{"compound": "Sn₂Pb₇Si", "space_group": "Cm", "system": "at 2 GPa", "method": "DFT-LDA", "volume [Å³/atom]": 34.7}
{"compound": "Co₃Pt₂PdNi₂", "space_group": "Pmmm", "system": "+1.2% uniaxial strain along [001]", "method": "DFT (r2SCAN)", "density of states within about 0.2 eV of the Fermi level [states/eV per atom]": 0.799, "spin polarisation near the Fermi level [%]": -63.16, "largest spin moment on one atom [μB]": 2.149, "energy relative to the unstrained cell [meV/atom]": 0.848, "uniaxial stress, positive in tension [GPa]": 1.922}
{"compound": "MgGa2SnN4", "space_group": "Pmm2", "method": "DFT (PBEsol)", "volume [Å³/atom]": 12.6}
{"compound": "V₅IrSi₂", "space_group": "P4̄m2", "method": "HISS+SOC", "computed band gap [eV]": 0.00}